Computed values

| Compound | Symmetry | System | Theory | Surface energy σ [J/m²] |
|---|---|---|---|---|
| Mg16ReSb7N24 | Pm | (10-1) facet | r2SCAN | 1.29 |